First-principles data

Calculations on a surface Co atom (bonded to H and 9 Co, and to B of the adsorbate; 0.1 Å above the adsorbate-free surface's top heavy atom; one of 2 alike) beside the adsorbed product of the step BH3 → BH2* + H* on adsorbate-free Co (0001) facet (coverage 1.19 per nm²) with RPBE ΔSCF on r2SCAN+rVV10 geometries (remark: its lab check passed, but had no case like this; its calibration, in a metal, may not carry over; the product may have lower forms; about the mean of a spin-split line) yield a binding energy of the Co 2p3/2 photoemission line (zero at the Fermi level, calibrated using one measured line) of 778.20 eV.

With RPBE ΔSCF on r2SCAN+rVV10 geometries, we obtain for a surface Co atom (bonded to 7 Si, and to I of the adsorbate; 0.5 Å below the adsorbate-free surface's top heavy atom; one of 3 alike) beside intact adsorbed SiI4 on clean CoSi2(111) with the surface stacking sequence Si/Co/Si (coverage 0.91 per nm²) (remark: its lab check passed, but had no case like this; its calibration, in a metal, may not carry over; at best metastable, as a reacted form is lower) a binding energy of the Co 2p3/2 photoemission line (zero at the Fermi level, calibrated using one measured line) of 778.34 eV.